ScHfAg (space group Pnma), (001) facet, thickness t = 6.0 Å | DFT-r2SCAN | density of states within about 0.2 eV of the Fermi level: 1.904 states/eV per atom
Ir3Zn (space group I4/mmm), (100) facet, thickness t = 3.8 Å | r²SCAN+D3(BJ) | density of states within about 0.2 eV of the Fermi level: 0.858 states/eV per atom
W2ReS4Se2 (space group Cm), 2D form, layer count 1 | r²SCAN+D3(BJ) | density of states within about 0.2 eV of the Fermi level: 0.510 states/eV per atom
La2Sb (space group P4/nmm), (101) facet, thickness t = 8.2 Å | HSE03 | density of states within about 0.2 eV of the Fermi level: 0.998 states/eV per atom
Cs2BiF6 (space group P-3m1), (10-10) facet, thickness t = 16.8 Å | DFT-HSE06 (remark: doubtful: the average over energy may be far from the value at the Fermi level itself, and can even change the other way) | density of states within about 0.2 eV of the Fermi level: 0.529 states/eV per atom
Nb2VMo (space group F-43m) | DFT-r2SCAN | density of states within about 0.2 eV of the Fermi level: 1.171 states/eV per atom | mean Fermi velocity: 4.979 10⁵ m/s
Ta2NbC3 (space group P-3m1), (10-10) facet, thickness t = 8.2 Å | optB88-vdW | density of states within about 0.2 eV of the Fermi level: 0.353 states/eV per atom
Y4Ag3Zn (space group P4/mmm) | vdW-DF2 | density of states within about 0.2 eV of the Fermi level: 0.756 states/eV per atom
IrAl3 (space group P6_3/mmc) | rMS-RPBEl | density of states within about 0.2 eV of the Fermi level: 0.234 states/eV per atom
Zr6MoAg (space group C2/m), (100) surface, 11.6 Å film | DFT-r2SCAN | density of states within about 0.2 eV of the Fermi level: 0.958 states/eV per atom
PdAu4Ag4 (space group I4/mmm), (001) facet, thickness t = 4.0 Å | optPBE-vdW (remark: doubtful: the k-mesh, or the interpolation on it, may be too coarse) | density of states within about 0.2 eV of the Fermi level: 0.343 states/eV per atom
CaNiSi3 (space group I4mm), (100) facet, thickness t = 6.1 Å | DFT (LDA) | density of states within about 0.2 eV of the Fermi level: 0.532 states/eV per atom
CoPd2 (space group C2/m), (001) surface, 5.9 Å film | DFT-r2SCAN (remark: doubtful: this method may have relaxed the cell to another structure than the given one) | density of states within about 0.2 eV of the Fermi level: 0.626 states/eV per atom | spin polarisation near the Fermi level: -54.23 % | largest spin moment on one atom: 2.316 μB
Co3Zn2Ge2, (0001)-oriented slab, slab thickness of about 13 Å, indexed in the ordered cell, Zn atoms nearest the surface replaced with Hg | vdW-DF2 | density of states within about 0.2 eV of the Fermi level: 0.671 states/eV per atom
W2RuIr4Cu (space group P3m1), (11-20) facet, thickness t = 4.1 Å | DFT-r2SCAN | density of states within about 0.2 eV of the Fermi level: 1.248 states/eV per atom
Sr3Mg2Al4 (space group C2/m), (010) facet, thickness t = 9.6 Å | optB88-vdW | density of states within about 0.2 eV of the Fermi level: 0.589 states/eV per atom
HfPd5In4 (space group P4/mmm) | DFT-HSE06 | density of states within about 0.2 eV of the Fermi level: 0.274 states/eV per atom
NaPoSe2 (space group I41/amd) | DFT-HSE06 | density of states within about 0.2 eV of the Fermi level: 0.190 states/eV per atom
BaCaPt2Ga2 (space group P-3m1) | DFT-HSE06 | density of states within about 0.2 eV of the Fermi level: 0.439 states/eV per atom
Mg2ScPd2 (space group P-3m1), (0001) facet, thickness t = 11.0 Å | r²SCAN+SOC (remark: doubtful) | density of states within about 0.2 eV of the Fermi level: 0.560 states/eV per atom
AuGa (space group Pnma), (110) facet, thickness t = 7.8 Å | DFT-HSE06 (remark: doubtful) | density of states within about 0.2 eV of the Fermi level: 0.234 states/eV per atom
NiCuAl4 (space group P-3m1) | DFT-HSE06 | density of states within about 0.2 eV of the Fermi level: 0.253 states/eV per atom
CoSn2 (space group I4/mcm), (100) facet, thickness t = 9.4 Å | DFT-HSE06 | density of states within about 0.2 eV of the Fermi level: 0.470 states/eV per atom
ZrCu3 (space group P6_3/mmc), (10-10) facet, thickness t = 9.7 Å | HISS | density of states within about 0.2 eV of the Fermi level: 0.354 states/eV per atom